DFT results

## Ca11Si4O18S (space group I4/mmm), holes
r2SCAN + spin-orbit coupling results
Seebeck coefficient at 900 K (doping 1e+18 per cm³): 767 μV/K
Seebeck coefficient at 900 K (doping 1e+19 per cm³): 568 μV/K
Seebeck coefficient at 900 K (doping 1e+20 per cm³): 370 μV/K
Seebeck coefficient at 900 K (doping 1e+21 per cm³): 175 μV/K

## ZnN4H8Cl2 (space group C2/m)
r2SCAN+rVV10 results
rms displacement at 298 K (H, a): 0.204 Å
rms displacement at 298 K (H, b): 0.200 Å
rms displacement at 298 K (H, c): 0.175 Å
rms displacement at 298 K (Cl, a): 0.118 Å
rms displacement at 298 K (Cl, b): 0.139 Å
rms displacement at 298 K (Cl, c): 0.131 Å

## rhombohedral AgYO2 (space group R-3m)
r2SCAN meta-GGA results
strongest infrared line: 318 cm-1
strongest infrared line's intensity: 1594 km/mol
total infrared intensity: 2527 km/mol
highest polar longitudinal frequency: 647 cm-1

## orthorhombic Mn2BO3F (space group Pnma)
r2SCAN+U and HSE06 results
static permittivity: 10.5

## CuAl (space group C2/m)
r2SCAN meta-GGA results
rms displacement at 298 K (Cu, a): 0.088 Å
rms displacement at 298 K (Cu, b): 0.090 Å
rms displacement at 298 K (Cu, c): 0.085 Å
rms displacement at 298 K (Al, a): 0.083 Å
rms displacement at 298 K (Al, b): 0.077 Å
rms displacement at 298 K (Al, c): 0.082 Å

## NbSn2 (space group Fddd)
r2SCAN meta-GGA results
superconducting temperature at other mu star (0.10): 7.4 K
superconducting temperature at other mu star (0.16): 5.6 K

## monoclinic CoZn2TeO6 (space group C2/c)
r2SCAN+U and PBEsol+U results
electronic permittivity: 4.57
ionic permittivity: 6.46
refractive index: 2.14
birefringence: 0.110
reflectance below the gap: 0.131
electronic polarisability: 14.9 Å³ per formula unit

## NiC4O4·4H2O (space group C2/c)
r2SCAN+U+rVV10 and HSE06 results
highest polar longitudinal frequency: 3687 cm-1

## monoclinic Bi3AsS6 (space group P21/m)
HSE06 + spin-orbit coupling results
undoped conductivity over relaxation time (best conducting, 600 K): 0.0027 ×10¹⁸ per Ω m s
undoped conductivity over relaxation time (best conducting, 900 K): 0.088 ×10¹⁸ per Ω m s
undoped conductivity over relaxation time (second, 600 K): 0.00048 ×10¹⁸ per Ω m s
undoped conductivity over relaxation time (second, 900 K): 0.014 ×10¹⁸ per Ω m s
undoped conductivity over relaxation time (third, 600 K): 0.00030 ×10¹⁸ per Ω m s
undoped conductivity over relaxation time (third, 900 K): 0.0082 ×10¹⁸ per Ω m s

## dravite tourmaline NaMg3Al6Si6O31B3H4
r2SCAN meta-GGA results
highest phonon frequency: 3953 cm-1
mean phonon frequency: 619 cm-1
Debye temperature of the mean phonon frequency: 1188 K
widest phonon gap: 2319 cm-1
zero point energy: 115.2 meV/atom
isochoric specific heat at 298 K: 0.837 J/(g K)

## trigonal Nb3TeI7 (space group P3m1)
r2SCAN+rVV10 and r2SCAN results
electron Frohlich coupling: 0.447
electron polaron binding: 7.7 meV
electron polaron mass: 1.0 m_e
hole Frohlich coupling: 0.731
hole polaron binding: 13 meV
hole polaron mass: 3.0 m_e

## orthorhombic CdAg2SiSe2S2 (space group Fmm2)
r2SCAN meta-GGA results
rms displacement at 298 K (Si, a): 0.106 Å
rms displacement at 298 K (Si, b): 0.102 Å
rms displacement at 298 K (Si, c): 0.111 Å
rms displacement at 298 K (Se, a): 0.165 Å
rms displacement at 298 K (Se, b): 0.109 Å
rms displacement at 298 K (Se, c): 0.132 Å

## monoclinic Pr4Na2O2Cl9 (space group P21/m), at 300 K
r2SCAN meta-GGA results
frequency below which heat is carried (50%): 33 cm-1
frequency below which heat is carried (90%): 411 cm-1

## La2RhIrB2N2 (space group P-4m2)
r2SCAN meta-GGA results
highest phonon energy: 120 meV

## triclinic Tl2SiS3 (space group P-1)
r2SCAN+rVV10 results
highest phonon frequency: 590 cm-1
highest longitudinal phonon frequency at gamma: 590 cm-1
mean phonon frequency: 191 cm-1
Debye temperature of the mean phonon frequency: 366 K
widest phonon gap: 98 cm-1
zero point energy: 35.5 meV/atom

## BaCaO2 (space group Pnma)
r2SCAN meta-GGA results
strongest Raman line: 110 cm-1
strongest Raman line percent of area: 19
strongest Raman line efficiency: 24 ×10⁻⁹ per cm per sr
total Raman efficiency: 130 ×10⁻⁹ per cm per sr
mean electronic permittivity: 3.79

## trigonal In3Ni2 (space group P-3m1)
r2SCAN meta-GGA results
percent change of axes for 1 percent of volume (a): 0.35
percent change of axes for 1 percent of volume (c): 0.29

## monoclinic AuSbTe (space group C2/c)
r2SCAN+rVV10 results
rms displacement along one axis at 298 K (Au): 0.110 Å
rms displacement along one axis at 298 K (Sb): 0.106 Å
rms displacement along one axis at 298 K (Te): 0.102 Å

## orthorhombic LuSBr (space group Pmmn), at 300 K
r2SCAN+rVV10 results
lattice thermal conductivity (a): 7.2 W/(m K)
lattice thermal conductivity (b): 5.6 W/(m K)
lattice thermal conductivity (c): 0.70 W/(m K)

## hexagonal AlInO3 (space group P63/mmc), hole transport
HSE06 + spin-orbit coupling results
Seebeck coefficient at 300 K (doping 1e+18 per cm³): 714 μV/K
Seebeck coefficient at 300 K (doping 1e+19 per cm³): 516 μV/K
Seebeck coefficient at 300 K (doping 1e+20 per cm³): 320 μV/K
Seebeck coefficient at 300 K (doping 1e+21 per cm³): 150 μV/K

## β-OsP4
r2SCAN meta-GGA results
highest polar longitudinal frequency: 527 cm-1

## cubic RhSbS (space group P213), hole transport
HSE06 + spin-orbit coupling results
highest power factor over relaxation time (with a coefficient of at least 100 microvolt per K, 300 K): 19 ×10¹⁰ W/(m K² s)

## monoclinic VCa2N3 (space group C2/c), at 300 K
r2SCAN meta-GGA results
lattice thermal conductivity: 3.3 W/(m K)
isotopically pure lattice thermal conductivity: 3.3 W/(m K)
lattice thermal conductivity in 100 nm grains: 2.7 W/(m K)
lattice thermal diffusivity: 1.5 mm²/s
isochoric heat capacity: 2.25 MJ/(m³ K)
heat capacity weighted anharmonic linewidth percent of frequency: 2.3

## triclinic ScPSe3S (space group P-1)
r2SCAN and r2SCAN+rVV10 results
static permittivity: 9.8